DFT results

HfSiC2 (No. 160), uniaxial [0001] strain of +2.25% by r2SCAN meta-GGA => volume per atom 13.2 Å^3/atom
carbon disulfide (No. 64), at 1.5 GPa by r2SCAN+rVV10 => volume per atom 22.0 Å^3/atom